Calculated properties

a-InGaZnO4 cooled at a rate of 3 × 10¹² K/s, Ga atom (bonded to 4 O; 3.63 Å from the defect) at an O vacancy (charge 0; the missing O was bonded to 1 In and 2 Ga; nearest metals Ga at 1.7 Å, In at 1.9 Å, Ga at 2.4 Å, In at 3.3 Å and Ga at 3.4 Å); HSE06 on r2SCAN geometries (remark: such values missed their lab check; a learned potential made the glass); nuclear quadrupole coupling constant C_Q of ⁷¹Ga 18.5 MHz